Computed values

MgCu5(10-10) surface (R32), 5.2 Å film by DFT-HSE06 → density of states within about 0.2 eV of the Fermi level 0.321 states/eV per atom
PdCu3(100) surface (I4/mmm), 3.7 Å film by HISS+SOC (remark: doubtful: the k-mesh, or the interpolation on it, may be too coarse) → density of states within about 0.2 eV of the Fermi level 0.353 states/eV per atom
Rh (rhodium) (R-3m), (0001) surface plane, 13.1 Å film by DFT-PBEsol → density of states within about 0.2 eV of the Fermi level 1.699 states/eV per atom
IrNi4, thin (100)-oriented layer, about 8 Å thick ({310} on the underlying cubic axes), with Fe for the outermost Ni by DFT-HSE06 → density of states within about 0.2 eV of the Fermi level 0.302 states/eV per atom, spin polarisation near the Fermi level -25.08 %, largest spin moment on one atom 3.521 μB
IrB (iridium monoboride) (Pnma), (100) surface plane, 11.5 Å film by DFT-r2SCAN → density of states within about 0.2 eV of the Fermi level 0.131 states/eV per atom
TaV2N(010) surface (C2/m), 8.7 Å film by DFT-PBEsol → density of states within about 0.2 eV of the Fermi level 0.811 states/eV per atom
CaYO4(010) surface (Cm), 3.7 Å film by DFT (LDA) → density of states within about 0.2 eV of the Fermi level 1.155 states/eV per atom
tetragonal CeC2 (I4/mmm) by DFT (LDA) (remark: doubtful: the average over energy may be far from the value at the Fermi level itself, and can even change the other way) → density of states within about 0.2 eV of the Fermi level 1.868 states/eV per atom
PtSi (platinum silicide) (I4/mcm), (100) surface plane, 8.2 Å film by MS-PBEl → density of states within about 0.2 eV of the Fermi level 0.385 states/eV per atom
Pt8Pd, (110) film, about 12 Å thick ({100} on the underlying cubic axes) by MS1 → density of states within about 0.2 eV of the Fermi level 1.736 states/eV per atom
NiCu2Al2 (Cm), (010) surface, 3.5 Å film by DFT-PBEsol (remark: doubtful) → density of states within about 0.2 eV of the Fermi level 0.347 states/eV per atom
WMo2Al8(100) surface (C2/m), 4.5 Å film by r²SCAN+SOC → density of states within about 0.2 eV of the Fermi level 0.480 states/eV per atom
MnFe2Ge (F-43m), (110) surface, 4.0 Å film by DFT-r2SCAN → density of states within about 0.2 eV of the Fermi level 0.739 states/eV per atom, spin polarisation near the Fermi level -8.76 %, largest spin moment on one atom 3.899 μB
WRu3(100) surface (I4/mmm), 5.7 Å film by HSE12 (remark: doubtful) → density of states within about 0.2 eV of the Fermi level 0.743 states/eV per atom
HfTi2C2N (I4mm), (110) surface, 8.8 Å film by DFT-PBEsol → density of states within about 0.2 eV of the Fermi level 0.238 states/eV per atom
Ti2Pd2Sn(0001) surface (R-3m), 14.2 Å film by DFT-HSE06 → density of states within about 0.2 eV of the Fermi level 0.306 states/eV per atom, spin polarisation near the Fermi level 49.25 %, largest spin moment on one atom 0.999 μB